Zr (Fm-3m) | DFT (LDA) (remark: doubtful: it includes the strain energy of another functional's geometry) | energy relative to the bcc structure -14.61 meV/atom
PbSi4C5 (#160), +1.2% biaxial strain in the (0001) plane | DFT-PBE (remark: doubtful: the gap is so narrow that the bands may be inverted) | mean electron effective mass 0.31 m_e
ScNbO4 (#115), at 20 GPa | DFT-PBE | change in volume -9.216 %
monoclinic HfO2 (P21/c), -3% uniaxial strain along [001] | optB88-vdW | mean electron effective mass 1.35 m_e